DFT results

- Cs2Sr2PBi (space group P4mm, no. 99), +3% (100) biaxial strain: r2SCAN meta-GGA c-axis lattice parameter 8.915 Å, crystal density 4.032 g/cm3, mean NN distance 3.428 Å, minimum first-shell coordination distance d_min of Cs 3.847 Å, maximum first-shell bond length around cesium 4.876 Å, out-of-plane strain normal to (100) -1.252 %
- rock-salt CaO (space group Fm-3m), -1.6% biaxial strain in the (111) plane: N12 lowest zone-center optical phonon frequency (negative if imaginary) 282.5 1/cm, average electronic part of the relative permittivity 3.705, static refractive index n(0) averaged over directions 1.925, linear birefringence (e-ray index minus o-ray index) 0.013 [experimental value: unstrained CaO (Fm-3m): electronic permittivity = 3.4 (square of refractive index); unstrained CaO (cubic, Fm-3m): refractive index = 1.837 (293 K)]
- ScZrTi2Bi2 (space group I4mm, no. 107): r2SCAN meta-GGA crystal density 8.216 g/cm3, mean NN distance 2.921 Å, lattice constant a 4.068 Å, c-axis lattice parameter 15.88 Å, ⟨d⟩ from the Bi site to its 9 NNs 2.953 Å
- Rb2HgSiSe4 (space group I-42m), on the lattice of K2HgSiSe4: HISS calculated band-gap energy 3.31 eV
- ZnHgO2 (space group C2/c, no. 15): LAK calculated band-gap energy 1.38 eV
- aluminum orthoniobate (space group I41md, no. 109): GGA-PBEsol bulk elastic modulus 220 GPa
- HfInTe2 (space group R-3m, no. 166): r2SCAN meta-GGA mean atomic volume 33.7 A^3/atom
- Pb2BO3Br (space group P321, no. 150): DFT-LDA conduction-band effective mass 0.95 m0